Computed values

crystal	symmetry	case	theory	remark	surface energy σ [J m⁻²]	expt.
Y$_{2}$Hf$_{2}$O$_{7}$ (yttrium hafnate)	C2/m	(010) face, 9.4 Å film	MACE-MPA-0 (machine-learned potential)	-	1.3	-
α-iron	-	(110) face, 17.7 Å film	PBE	doubtful: it includes the strain energy of another functional's geometry	2.7	Fe (α (bcc), Im-3m): mean surface energy = 2.2 J/m²
MoGeSi	I4mm	(110) face, 7.0 Å film	PBE	-	1.9	-
BaNa$_{2}$S$_{2}$	P-3m1	(11-20) face, 6.8 Å film	r2SCAN	-	0.6	-
Pd$_{2}$Ni$_{5}$	C2/m	(100) face, 12.5 Å film	PET-OMat-S (machine-learned potential)	-	2.0	-
AlGa$_{2}$N$_{3}$	Imm2	(100) face, 4.7 Å film	r2SCAN+D4+SOC	doubtful: it includes the strain energy of another functional's geometry	2.5	-
CeGa$_{2}$Al$_{2}$	I4/mmm	(100) face, 4.2 Å film	PBEsol	doubtful: it includes the strain energy of another functional's geometry	1.2	-
δ-WN	P-6m2	(11-20) surface, 8.5 Å film	PW91	doubtful: it includes the strain energy of another functional's geometry	1.8	-
zinc-blende CdTe	F-43m	(110) surface, 14.0 Å film	LDA	-	0.3	-
Zn$_{2}$SSe	R3m	(11-20) face, 7.9 Å film	Stillinger-Weber (force field)	-	1.0	-
MgAl$_{2}$	P-3m1	(11-20) face, 4.4 Å film	SevenNet-l3i5 (machine-learned potential)	-	0.7	-
Ru$_{2}$Si	Pnma	(001) face, 3.7 Å film	MACE-MPA-0 (machine-learned potential)	-	2.4	-
In$_{2}$Ga$_{2}$AlAs$_{5}$	R3m	(11-20) face, 8.4 Å film	PBE	-	0.5	-
TiNb$_{2}$CN$_{2}$	P-3m1	(10-10) face, 8.1 Å film	MACE-MPA-0 (machine-learned potential)	-	2.2	-
NiCuAl	Imm2	(010) face, 6.6 Å film	AM05	doubtful: it includes the strain energy of another functional's geometry	2.3	-
RuFe2	Fmmm	(100) surface, 4.3 Å film	PET-OMat-S (machine-learned potential)	-	2.6	-
Co$_{2}$FeSi	Fm-3m	(110) face, 4.0 Å film	PBE	-	2.0	-
Sc$_{3}$Ga$_{2}$N$_{5}$	I4/mmm	(110) face, 6.6 Å film	PET-OMAD-S (machine-learned potential)	-	1.1	-
In2Bi	P-6m2	(11-20) surface, 13.6 Å film	PET-MAD-S 1.6 (machine-learned potential)	-	0.2	-
B1 yttrium mononitride	-	(110) face, 5.2 Å film	SevenNet-0 (machine-learned potential)	-	2.3	-
Sc$_{2}$GaAl$_{3}$N$_{6}$	C2/m	(100) face, 4.5 Å film	MACE-MPA-0 (machine-learned potential)	-	2.4	-
Cs$_{2}$TlFeF$_{6}$	Fm-3m	(110) face, 13.3 Å film	MACE-MPA-0 (machine-learned potential)	-	0.2	-
TiIrO$_{4}$	Cmmm	(010) face, 6.5 Å film	RPBE	doubtful: it includes the strain energy of another functional's geometry	0.6	-
Mg3P2	P-3m1	(11-20) surface, 6.2 Å film	r2SCAN	doubtful: it includes the strain energy of another functional's geometry	1.0	-